Calculated properties

Q: What does MACE-MPA-0+D3(BJ) (machine-learned potential) give for antimony at the arsenic position (Sb$_{As}$) (next to 4 Al) in Al$_{2}$BP$_{2}$As (space group P3m1) (1-in-8 replacement)?
A: The substitution energy E$_{sub}$ is 1.26 eV.

Task: estimate the DFT-PBEsol result for VW2Fe4Ga (space group Pmmm).
Answer: magnetic moment 0.42 μ_B/atom

Q: What does DFT (r2SCAN) give for tungsten at the vanadium position (W$_{V}$) in 211 MAX phase vanadium aluminum carbide (1-in-16 replacement)?
A: The substitution energy E$_{sub}$ is 0.90 eV.

Task: estimate the DFT-PBEsol result for the (311) face of VIr$_{3}$ (space group Pm$\bar{3}$m) (4.6 Å thick film) (remark: doubtful: this method may have relaxed the cell to another structure than the given one).
Answer: surface energy per unit area 3.48 J m-2

Q: What does DFT (r2SCAN) give for a neutral palladium vacancy (V$_{Pd}$) (site 3 of 4) in Ta$_{2}$Pd$_{9}$Ga (space group P4/mmm) (24 atoms/cell)?
A: The mean density of states in a window of roughly ±0.4 eV centred on E$_{F}$ is 0.604 states/eV per atom.

Q: What does TM give for Ag substituting for Pd (site 3 of 3) in FePd3 (space group C2/m) (1 in 24) (remark: doubtful: it includes the strain energy of another functional's geometry)?
A: The substitution energy E$_{sub}$ is 0.42 eV.

Task: estimate the rVV10 result for MgCd$_{2}$Cl$_{6}$ (space group C2/m).
Answer: conduction-band effective mass 0.38 mₑ

Q: What does DFT-PBEsol give for a (100) film of HgTlCl (about 9 Å thick (on the ordered crystal's own axes))?
A: The cell parameter a is 4.364 Å, the lattice constant b is 8.851 Å, the average nearest-neighbor distance ⟨d$_{NN}$⟩ is 2.979 Å and the geometric thickness (center to center of the outermost atoms) is 6.857 Å.

Q: What does r²SCAN+rVV10 give for platinum at the nickel position (Pt$_{Ni}$) (site 1 of 4) in Ti$_{4}$Ni$_{4}$Ge$_{3}$Si$_{5}$ (space group Pm) (1-in-8 replacement)?
A: The mean density of states in a window of roughly ±0.4 eV centred on E$_{F}$ is 0.596 states/eV per atom.

Q: What does r²SCAN+rVV10 give for Cs2MnSe2 (space group Ibam) (remark: not the ground state)?
A: The largest atomic spin magnetic moment is 4.449 μ_B.

Q: What does hybrid DFT (HSE06) give for a (100) film of TaAsO5 (about 10 Å thick (on the ordered crystal's own axes), with Se for the outermost O)?
A: The calculated lowest direct band-gap energy E$_{dir}$ is 1.822 eV.

Q: What does DFT (r2SCAN) give for Ti$_{3}$SnO$_{8}$ (space group Immm)?
A: The conduction-band effective mass is 0.93 mₑ.

Task: estimate the DFT-PBEsol result for ordered Zr$_{2.5}$Ti$_{0.5}$Zn$_{2}$ (space group P4/mmm).
Answer: formation energy -0.22 eV/atom

Task: estimate the PET-OMat-S (machine-learned potential) result for zirconium at the yttrium position (Zr$_{Y}$) (16-fold site) in Y$_{3}$Cu$_{7}$Zn$_{2}$ (space group C2/m) (1-in-9 replacement).
Answer: substitution energy E$_{sub}$ 0.45 eV

Task: estimate the DFT (LDA) result for a neutral calcium vacancy (V$_{Ca}$) in Ca$_{4}$Zn$_{3}$In (space group I4/mmm) (32-atom supercell, elemental reference states) (remark: doubtful: it includes the strain energy of another functional's geometry).
Answer: formation enthalpy 2.14 eV

Q: What does hybrid DFT (HSE06) give for Co2PtRh12 (space group I4/m)?
A: The atomic volume is 13.6 Å^3/atom.